First-principles data

| crystal | system | method | remark | Ga 2p3/2 XPS binding energy referred to the vacuum level of the surface before adsorption and calibrated to a single measured peak [eV] |
|---|---|---|---|---|
| amorphous InGaZnO4 bearing 6.9 OH groups per square nanometer | surface Ga atom (bonded to 4 O; 2.1 Å below the adsorbate-free surface's top heavy atom) beside reacted GaMe3 (split into C2H6Ga (on O) and CH3 (on Ga)), surface coverage 0.86 nm⁻² | PBEsol ΔSCF on r2SCAN+rVV10 geometries | its lab check passed, but had no case like this; one small patch, and a learned potential made the glass; the surface is metastable, as it has a lower form; its calibration, in a metal, may not carry over; other products may be lower | 1122.11 |